Calculated properties

We ran r2SCAN on an O atom (bonded to 2 In and 1 Ga; 3.87 Å from the defect) at interstitial H (charge -1; as a hydroxyl; nearest metals Zn at 2.3 Å, Zn at 2.5 Å, In at 2.6 Å, In at 2.6 Å and Ga at 3.0 Å) in melt-quenched amorphous InGaZnO4 (quench rate 3 K/ps) (remark: such values missed their lab check; a learned potential made the glass; it may ionize in a larger cell; metals trap two of the electrons, and in HSE06 such forms are almost never as stable as charge +1) and found that its quadrupole coupling C_Q of ¹⁷O is 5.65 MHz and its field-gradient asymmetry η is 0.08. We ran LAK on r²SCAN geometries on an O atom (bonded to 1 In, 1 Ga and 2 Zn; 3.70 Å from the defect) at interstitial H (charge -1; as a hydroxyl; nearest metals Zn at 2.5 Å, In at 2.7 Å, Ga at 2.8 Å, In at 2.8 Å and In at 3.0 Å) in amorphous 1:3:2 indium-gallium-zinc oxide (remark: such values missed their lab check; a learned potential made the glass; metals trap two of the electrons, and in HSE06 such forms are almost never as stable as charge +1; includes a lasting rearrangement of the glass) and found that its quadrupole coupling C_Q of ¹⁷O is -3.28 MHz.